Computed values

Calculations on cubic PtCu₃ (space group Pm3̄m) (under uniaxial strain of +2.4% in the [001] direction, other dimensions fixed) with LDA (remark: doubtful) yield an axial stress under uniaxial loading (tensile positive) of 6.335 GPa.
Calculations on NiAs-type SnCu (under uniaxial strain of +2% in the [0001] direction, other dimensions fixed) with LDA (remark: doubtful) yield an axial stress under uniaxial loading (tensile positive) of 3.393 GPa.